DFT results

DFT-HSE06 predicts that CdSnGeO₂Br₂ (space group Cm) (remark: doubtful: it includes the strain energy of another functional's geometry) has an energy of mixing from CdSn2O2Br2 and CdGe2O2Br2 in the C2/m structure of 1.414 meV/atom.
DFT-HSE06 gives ZrNb₂Mn (space group Immm) a density of states within about 0.2 eV of the Fermi level of 0.501 states/eV per atom and a mean Fermi velocity of 5.465 10⁵ m/s.
PET-OMat-S (machine-learned potential) predicts that ZnAlBiTe (space group R3m) has a shear modulus (Hill average) of 23.95 GPa, a Young's modulus (Hill average) of 59.90 GPa, an elastic constant C11 of 74.84 GPa, an elastic constant C12 of 24.96 GPa, an elastic constant C13 of 19.27 GPa and an elastic constant C33 of 83.92 GPa.
PET-OMAD-S (machine-learned potential) gives Ca3AlN3 (space group P4/mmm) (+2% uniaxial strain along [001], other dimensions held) (remark: without LO-TO splitting) a top optical phonon of 924 cm-1.
r²SCAN+SOC gives BaAg₅ (space group P6/mmm) a density of states within about 0.2 eV of the Fermi level of 0.508 states/eV per atom.
HSE06+BSE gives Ba4Ca2HfO8 (space group I4/mmm) a refractive index at 589 nm with excitons of 2.032.
DFT-PBEsol predicts that Ni4AuAl3 (space group P4/mmm) has a bulk modulus of 179 GPa.
optB88-vdW predicts that Ba₂LaTaO₆ (space group C2/m) has an energy of formation of -3.53 eV/atom.